crystal	space group	system	functional	remark	result
Nb4Pt	Fmmm	-	PBEsol	-	Debye temperature from elastic constants 301.1 K
hexagonal-diamond Ge	-	-1% uniaxial strain along [1-100]	M06	-	computed bandgap energy 0.85 eV
CuAgAl2C2O2Cl8	P1	-	optB88-vdW	doubtful: it includes the strain energy of another functional's geometry	enthalpy of mixing ΔH_mix from the P-1 end members CuAlCOCl4 and AgAlCOCl4 3.526 meV atom⁻¹
Cu2CrS4	P-42m	+1% biaxial strain in the (001) plane	rVV10	-	cell volume per atom 20.8 Å3/atom
ZrPtNiCu	Pmmm	-	SevenNet-0 (machine-learned potential)	-	B0 152 GPa
PbZnSe2	R3m	-	rVV10	-	conduction-band effective mass 0.23 m_0
CaCu2SiS4	I-42m	on the lattice of SrCu2SiS4	mBJ	-	computed bandgap energy 1.85 eV
ordered Hf0.5Ti0.5NbN	Pm	-	PBEsol	-	cell volume per atom 13.3 Å3/atom
TaNb2V2Mo	Cmmm	-	MACE-MPA-0 (machine-learned potential)	without LO-TO splitting	highest phonon wavenumber at q = 0 (without LO–TO splitting) 200 cm⁻¹
TaO2H	R3m	-	HSE06+D3	-	wavenumber of the lowest-lying optical phonon at the Brillouin zone centre (negative if imaginary) 401.6 cm⁻¹
ZrV2S4Se2	P-3m1	-2.25% biaxial strain in the (0001) plane	rVV10	-	strain along the (0001) plane normal 1.486 %
Mg2CuAu4	I4/mmm	-	optB86b-vdW	-	formation energy -0.34 eV per atom
YScV2O8	I-4m2	-	SG4	-	B0 144 GPa
TaAl2	P6/mmm	-	LDA	-	electronic DOS in a window of about ±0.2 eV centered on the Fermi energy 0.660 states/eV per atom; average Fermi velocity 3.961 10⁵ m/s
InSbGeTe4	R3m	-	rev-vdW-DF2	doubtful: it includes the strain energy of another functional's geometry	formation energy -0.16 eV per atom
Sn3Ge2S10	P-3m1	-2.4% biaxial strain in the (0001) plane	r2SCAN+rVV10	-	wavenumber of the lowest-lying optical phonon at the Brillouin zone centre (negative if imaginary) 14.99 cm⁻¹